At the DFT-PBEsol level, a fergusonite yttrium tantalate(110) slab in C2/c (4.7 Å film) shows a surface energy of 1.11 J/m². At the BEEF-vdW level, the (11-20) surface of Ir-Cu-Al compound Ir2Cu3Al3 in P3m1 (10.4 Å film) (remark: doubtful: it includes the strain energy of another functional's geometry) shows a surface energy of 1.55 J/m². At the DFT-PBEsol level, the (100) surface of Mn-Co-Sn compound MnCoSn4 in I422 (9.6 Å film) shows a surface energy of 1.03 J/m². According to PET-OMAD-S (machine-learned potential), the (10-11) surface of Mg-Sc-Pd compound Mg2ScPd2 in P-3m1 (12.7 Å film) has a surface energy of 1.08 J/m². According to r2SCAN+D4, the (010) surface of Ba2HgO2Br2 in C2/m (4.2 Å film) (remark: doubtful: it includes the strain energy of another functional's geometry) has a surface energy of 0.45 J/m². According to BEEF-vdW, the (10-10) surface of Ca6Pd2Ge in P-62m (6.7 Å film) (remark: doubtful: it includes the strain energy of another functional's geometry) has a surface energy of 0.63 J/m². At the BEEF-vdW level, the (110) surface of Y-Pt-Zn compound Y5PtZn4 in P4/mmm (10.0 Å film) (remark: doubtful: it includes the strain energy of another functional's geometry) shows a surface energy of 1.11 J/m². According to DFT-PBEsol, the (110) surface of BeTlCl3 (beryllium thallium chloride) in C2/m (13.6 Å film) has a surface energy of 0.10 J/m². At the r2SCAN+SOC level, the (100) surface of Np in P4/nmm (9.1 Å film) (remark: doubtful: it includes the strain energy of another functional's geometry) shows a surface energy of 1.93 J/m². At the r2SCAN+SOC level, the (10-10) surface of CaScSe2 (calcium scandium selenide) in R-3m (3.4 Å film) (remark: doubtful: it includes the strain energy of another functional's geometry) shows a surface energy of 0.96 J/m². At the r2SCAN+rVV10 level, the (100) surface of La2Ni2Ga in P4/mbm (3.6 Å film) shows a surface energy of 1.19 J/m². According to DFT-r2SCAN, a cryolite-type sodium hexafluoroscandate(001) slab (8.1 Å film) has a surface energy of 0.48 J/m². According to BEEF-vdW, the (110) surface of TiTa2NbC4 in P4mm (11.0 Å film) (remark: doubtful: it includes the strain energy of another functional's geometry) has a surface energy of 1.70 J/m². At the MACE-MPA-0 (machine-learned potential) level, an ordered Ta0.8Nb0.2Mo(110) slab in P4/mmm (9.0 Å film) shows a surface energy of 2.71 J/m². According to GAM, the (10-10) surface of CsInBr3 (cesium indium bromide) in R-3 (4.7 Å film) (remark: doubtful: it includes the strain energy of another functional's geometry) has a surface energy of 0.08 J/m². According to DFT-HSE06, the (010) surface of AgZnGaS3 in Cm (3.8 Å film) has a surface energy of 0.28 J/m². According to r2SCAN+SOC, a Pt3Ge2Si2(001) slab in C2/m (14.9 Å film) (remark: doubtful: it includes the strain energy of another functional's geometry) has a surface energy of 1.27 J/m². According to DFT-r2SCAN, the (11-20) surface of Ca-Cu compound CaCu3 in R-3m (6.2 Å film) has a surface energy of 1.18 J/m². At the BEEF-vdW level, the (11-20) surface of Co-Ni compound CoNi in P-6m2 (4.9 Å film) (remark: doubtful: it includes the strain energy of another functional's geometry) shows a surface energy of 2.45 J/m². According to DFT-r2SCAN, the (10-10) surface of Ni-Sn compound Ni2Sn in P63/mmc (11.0 Å film) has a surface energy of 1.57 J/m². According to r2SCAN+rVV10, the (0001) surface of BaMg3 in P63/mmc (8.0 Å film) (remark: doubtful: the cell, or its vacuum, may be too small for this result) has a surface energy of 0.58 J/m². According to DFT-r2SCAN, the (100) surface of NaAgIn2Te4 (sodium silver indium telluride) in I-42m (9.6 Å film) has a surface energy of 0.53 J/m². According to DFT-PBEsol, the (110) surface of Ca-Zn-Al compound Ca4ZnAl in P4/mmm (10.4 Å film) has a surface energy of 0.66 J/m². At the DFT-HSE06 level, an Y5SiSe5(010) slab in C2/m (8.5 Å film) (remark: doubtful: it includes the strain energy of another functional's geometry) shows a surface energy of 0.56 J/m².